Computed values

crystal; symmetry; functional; result
Ir3Ga; No. 140; GGA-PBEsol; "elastic constant C33 441.1 GPa; elastic constant C44 111.9 GPa; Poisson's ratio (Hill average) 0.346; longitudinal speed of sound in a polycrystal 4.858 km/s; transverse speed of sound in a polycrystal 2.358 km/s; elastic Debye temperature 326.5 K"
Ti3Te2; No. 139; optPBE-vdW; "elastic constant C33 40.69 GPa; elastic constant C44 12.74 GPa; Poisson's ratio (Hill average) 0.236"
TiHfAu; No. 129; GGA-PBEsol; "elastic constant C33 157.1 GPa; elastic constant C44 84.26 GPa; Drude plasma energy (mean over directions) 4.030 eV; Drude plasma energy (in the basal plane) 4.531 eV; Drude plasma energy (along c) 2.770 eV; resistivity times mean free path, ρλ (mean over directions) 10.57 10⁻¹⁶ Ω m²"
Mo4Al3; P6/mmm; GGA-PBEsol; "elastic constant C33 452.7 GPa; elastic constant C44 83.22 GPa; Poisson's ratio (Hill average) 0.283; longitudinal speed of sound in a polycrystal 6.771 km/s; transverse speed of sound in a polycrystal 3.723 km/s; elastic Debye temperature 504.7 K"
BaMgTl3; No. 119; HSE; "elastic constant C33 54.40 GPa; elastic constant C44 13.71 GPa; Poisson's ratio (Hill average) 0.293; longitudinal speed of sound in a polycrystal 2.468 km/s; transverse speed of sound in a polycrystal 1.336 km/s; elastic Debye temperature 140.4 K"
Ta4ZnC2S; No. 187; GGA-PBEsol; "elastic constant C33 290.8 GPa; elastic constant C44 133.3 GPa; Poisson's ratio (Hill average) 0.259; longitudinal speed of sound in a polycrystal 5.304 km/s; transverse speed of sound in a polycrystal 3.025 km/s; elastic Debye temperature 419.1 K"
ScPtNiGa; No. 187; GGA-PBEsol; "elastic constant C33 229.3 GPa; elastic constant C44 49.55 GPa; Poisson's ratio (Hill average) 0.357; longitudinal speed of sound in a polycrystal 4.633 km/s; transverse speed of sound in a polycrystal 2.182 km/s; elastic Debye temperature 293.4 K"
BaAgSn; P63/mmc; GGA-PBEsol; "elastic constant C33 39.93 GPa; elastic constant C44 16.06 GPa; Drude plasma energy (mean over directions) 3.753 eV; Drude plasma energy (in the basal plane) 4.311 eV; Drude plasma energy (along c) 2.255 eV; resistivity times mean free path, ρλ (mean over directions) 14.88 10⁻¹⁶ Ω m²"
RuNiAgAl2; No. 107; GGA-PBEsol; "elastic constant C33 218.0 GPa; elastic constant C44 96.87 GPa; Drude plasma energy (mean over directions) 5.029 eV; Drude plasma energy (in the basal plane) 5.199 eV; Drude plasma energy (along c) 4.669 eV; resistivity times mean free path, ρλ (mean over directions) 11.65 10⁻¹⁶ Ω m²"
CaYAg2Ge2; No. 164; r²SCAN; "elastic constant C33 76.38 GPa; elastic constant C44 35.57 GPa; Poisson's ratio (Hill average) 0.249; longitudinal speed of sound in a polycrystal 4.394 km/s; transverse speed of sound in a polycrystal 2.541 km/s; elastic Debye temperature 300.9 K"
Mo4Pt; No. 166; GGA-PBEsol; "elastic constant C33 483.0 GPa; elastic constant C44 96.02 GPa; Drude plasma energy (mean over directions) 4.830 eV; Drude plasma energy (in the basal plane) 4.599 eV; resistivity times mean free path, ρλ (mean over directions) 10.19 10⁻¹⁶ Ω m²; resistivity times mean free path, ρλ (in the basal plane) 10.80 10⁻¹⁶ Ω m²"
WNb2Rh3; P4/mmm; GGA-PBEsol; "elastic constant C33 440.8 GPa; elastic constant C44 135.3 GPa; Poisson's ratio (Hill average) 0.326; longitudinal speed of sound in a polycrystal 5.696 km/s; transverse speed of sound in a polycrystal 2.897 km/s; elastic Debye temperature 391.7 K"
TaWSe2Te2; P-6m2; rVV10; "elastic constant C33 52.57 GPa; elastic constant C44 13.17 GPa; Poisson's ratio (Hill average) 0.322"
CsLi2TeI; No. 107; GGA-PBEsol; "elastic constant C33 20.69 GPa; elastic constant C44 7.96 GPa; Poisson's ratio (Hill average) 0.244; longitudinal speed of sound in a polycrystal 2.541 km/s; transverse speed of sound in a polycrystal 1.479 km/s; elastic Debye temperature 153.2 K"
Ti7VC4; No. 160; GGA-PBEsol; "elastic constant C33 291.2 GPa; elastic constant C44 56.37 GPa; Poisson's ratio (Hill average) 0.292; longitudinal speed of sound in a polycrystal 7.148 km/s; transverse speed of sound in a polycrystal 3.872 km/s; elastic Debye temperature 551.1 K"
Zr4NiPd; No. 123; GGA-PBEsol; "elastic constant C33 163.4 GPa; elastic constant C44 58.68 GPa; Poisson's ratio (Hill average) 0.342; longitudinal speed of sound in a polycrystal 4.997 km/s; transverse speed of sound in a polycrystal 2.449 km/s; elastic Debye temperature 308.7 K"
Sc4Zr2Al2ON; No. 139; GGA-PBEsol; "elastic constant C33 229.3 GPa; elastic constant C44 65.56 GPa; Poisson's ratio (Hill average) 0.258; longitudinal speed of sound in a polycrystal 7.066 km/s; transverse speed of sound in a polycrystal 4.035 km/s; elastic Debye temperature 523.0 K"
Na2CsNbO4; No. 121; GAM; "elastic constant C33 44.66 GPa; elastic constant C44 16.96 GPa; Poisson's ratio (Hill average) 0.287; longitudinal speed of sound in a polycrystal 4.063 km/s; transverse speed of sound in a polycrystal 2.219 km/s; elastic Debye temperature 276.7 K"
KLiZrF6; No. 149; GGA-PBEsol; "elastic constant C33 32.09 GPa; elastic constant C44 12.83 GPa; Poisson's ratio (Hill average) 0.295; longitudinal speed of sound in a polycrystal 3.807 km/s; transverse speed of sound in a polycrystal 2.054 km/s; elastic Debye temperature 270.6 K"
TiCo2P2; P-3m1; GGA-PBEsol; "elastic constant C33 282.4 GPa; elastic constant C44 105.0 GPa; Drude plasma energy (mean over directions) 3.922 eV; Drude plasma energy (in the basal plane) 3.715 eV; Drude plasma energy (along c) 4.306 eV; resistivity times mean free path, ρλ (mean over directions) 11.22 10⁻¹⁶ Ω m²"
Sr2Au3Pb; No. 166; GGA-PBEsol; "elastic constant C33 99.33 GPa; elastic constant C44 23.41 GPa; Poisson's ratio (Hill average) 0.343; longitudinal speed of sound in a polycrystal 2.967 km/s; transverse speed of sound in a polycrystal 1.451 km/s; elastic Debye temperature 167.9 K"
ZrNiCdAl; No. 187; GGA-PBEsol; "elastic constant C33 219.1 GPa; elastic constant C44 61.68 GPa; Poisson's ratio (Hill average) 0.298; longitudinal speed of sound in a polycrystal 5.332 km/s; transverse speed of sound in a polycrystal 2.862 km/s; elastic Debye temperature 370.8 K"
MoNb4N5; No. 187; HSE; "elastic constant C33 847.9 GPa; elastic constant C44 223.6 GPa; Poisson's ratio (Hill average) 0.225; longitudinal speed of sound in a polycrystal 8.963 km/s; transverse speed of sound in a polycrystal 5.341 km/s; elastic Debye temperature 804.0 K"
Pt2CuAl3; No. 164; r²SCAN; "elastic constant C33 304.8 GPa; elastic constant C44 55.41 GPa; Poisson's ratio (Hill average) 0.349; longitudinal speed of sound in a polycrystal 4.918 km/s; transverse speed of sound in a polycrystal 2.368 km/s; elastic Debye temperature 329.3 K"